Simulation summary

At the DFT (r2SCAN) level, a neutral Ir vacancy in Sc5IrPt4 (P4/mmm) (40-atom cell) shows a density of states within about 0.4 eV of the Fermi level of 0.588 states/eV per atom.

According to SevenNet-0 (machine-learned potential), MnCu2Ga (Fm-3m) has an energy of formation of -0.03 eV/atom.

At the mTASK level, rhombohedral strontium zirconium nitride SrZrN2 (#166) shows a calculated widest gap near the Fermi level of 1.290 eV and a calculated gap between filled and empty levels of 1.290 eV.

According to DFT (PBEsol), Ru on the Cd site (Ru(Cd)) in NaCl-type cadmium selenide (3.7% Ru substitution) (remark: doubtful: the moment doesn't fit the electron count, so bands are partly filled on this k-mesh) has a density of states within about 0.4 eV of the Fermi level of 0.231 states/eV per atom, a spin polarisation near the Fermi level of -9.93 %, a net spin moment of the cell of 0.839 μB and a largest spin moment on one atom of 0.428 μB.

According to DFT (PBEsol), Cd substituting for Pd (site 2 of 3) in Ba2Pd4SbBi3 (C222) (1 in 12) has a lattice constant a of 6.853 Å, a lattice constant b of 6.850 Å, a lattice constant c of 10.87 Å, a mean distance from the doped site to its 4 nearest neighbours of 2.918 Å and a change in volume per atom of 1.276 %.

According to DFT (PBEsol), monoclinic Ru-Co-Ni compound RuCoNi (#12) has a density of states within about 0.2 eV of the Fermi level of 1.411 states/eV per atom, a spin polarisation near the Fermi level of -2.77 %, a shear modulus (Hill average) of 141.3 GPa, a Young's modulus (Hill average) of 358.6 GPa, a largest spin moment on one atom of 1.083 μB and a Poisson's ratio (Hill average) of 0.269.

According to DFT (PBEsol), a (010)-oriented surface of orthorhombic Mg-Mn-Zn compound MgMnZn6 (#38) (8.3 Å slab) has a net moment of 0.31 μB/atom.

At the r2SCAN+D3(BJ) level, monoclinic zirconium niobium selenide ZrNbSe4 (#10) shows a density of states within about 0.2 eV of the Fermi level of 0.428 states/eV per atom.